Simulation summary

Cr<sub>2</sub>W<sub>3</sub>V<sub>3</sub> (Immm, #71) / DFT-PBEsol / bulk modulus: 266 GPa
AlCu<sub>2</sub>Ag (P4mm, #99), Ag<sub>Cu</sub> (q = 0) (8-fold site), calculated in a cell of 32 atoms / DFT-r2SCAN / density of states within about 0.4 eV of the Fermi level: 0.252 states/eV per atom
IrMo<sub>3</sub> (Pm-3n, #223), Sr<sub>Ir</sub>, 1/8 substitution / DFT-PBEsol / density of states within about 0.4 eV of the Fermi level: 1.064 states/eV per atom
Sc6Zn5Sn (Cmmm), (010) surface, 21.3 Å film / DFT-PBEsol / work function: 3.77 eV
hexagonal gallium(III) sulfide (P6<sub>1</sub>, #169), Sb<sub>S</sub> (site 1 of 3), 1/18 substitution / WC (remark: doubtful) / net spin moment of the cell: 0.197 μB / largest spin moment on one atom: 0.073 μB
Al<sub>5</sub>Ni<sub>2</sub>Ti (P2/m, #10), Ga<sub>Al</sub> (site 3 of 4), 1/20 substitution / PET-MAD-S 1.6 (machine-learned potential) / substitution energy: 0.05 eV
Pt<sub>2</sub>ScY (P2<sub>1</sub>/m, #11), Co<sub>Pt</sub> (10-fold site), 1/16 substitution / DFT-HSE06 / density of states within about 0.4 eV of the Fermi level: 0.449 states/eV per atom
Pd<sub>12</sub>VY<sub>3</sub> (P4/mmm, #123), v<sub>Pd</sub> (q = 0) (site 5 of 5), calculated in a cell of 32 atoms / DFT-PBEsol / density of states within about 0.4 eV of the Fermi level: 0.524 states/eV per atom
CrPO<sub>5</sub> (Cc, #9) / PBEsol+DMFT / largest lasting moment of a d shell in the paramagnet: 1.043 μB / largest instantaneous moment of a d shell: 1.807 μB
D019 InTi<sub>3</sub> / DFT (LDA) / density of states within about 0.4 eV of the Fermi level: 1.320 states/eV per atom
NiCo<sub>3</sub>Fe<sub>4</sub> (Pmmm, #47), Co<sub>Ni</sub> (q = 0), 32-atom cell, μ<sub>i</sub> = μ<sub>i</sub>(pure element) / MACE-MPA-0 (machine-learned potential) / formation energy: -0.26 eV
Cd6Zn2S2AsSe5 (P3m1), far pair / WC (remark: doubtful) / net spin moment of the cell: 0.002 μB / largest spin moment on one atom: 0.004 μB